Computed values

Compound	Space group	Case	Functional	Remark	²⁹Si isotropic hyperfine coupling constant [MHz]	Anisotropic part b of the silicon-29 hyperfine interaction (where A∥ = a + 2b) [MHz]
quartz (SiO<sub>2</sub>)	P3<sub>2</sub>21, trigonal	pair made of a N substitutional on O and a N substitutional on O, charge +1, spin 1/2, about C1 symmetry, nucleus: Si with 3 O at 1.59 to 1.62 Å and 1 N at 1.87 Å, 1.87 Å from the atom with the most spin	DFT-HSE06	the isotropic part lacks core polarization	11.6	-1.53
diamond cubic Si	Fd-3m	Al on Si's site next to interstitial C, charge 0, spin 1/2, about C2v symmetry, nucleus: Si with 4 Si at 2.35 to 2.36 Å, 8.95 Å from the atom with the most spin, mean of 4 alike	PBEsol on HSE06 geometries	rough, as it's sensitive to the k-mesh; the isotropic part lacks core polarization	-5.50	-0.23
beta-SiC	-	N in an interstitial position, 3C polytype, charge +2, spin 1/2, about C2v symmetry, nucleus: Si with 4 C at 1.84 to 1.89 Å, 2.65 Å from the atom with the most spin, mean of 2 alike	r²SCAN on HSE06 geometries	the isotropic part lacks core polarization	-53.9	-13.8
β-Si<sub>3</sub>N<sub>4</sub>	P6<sub>3</sub>/m, hexagonal	Ta substitutional on Si, charge 0, spin 1/2, about Cs symmetry, nucleus: Si with 4 N at 1.69 to 1.74 Å, 3.04 Å from the atom with the most spin, mean of 2 alike	PBEsol on HSE06 geometries	the isotropic part lacks core polarization	-54.3	-2.98
Si2N2O	Cmc21	vacancy of O next to a vacancy of O, charge +1, spin 1/2, about Cs symmetry, nucleus: Si with 1 O at 1.63 Å and 3 N at 1.72 to 1.75 Å, 2.99 Å from the atom with the most spin, mean of 2 alike	PBEsol on HSE06 geometries	this charge is never the stable one; the isotropic part lacks core polarization	-7.85	-0.87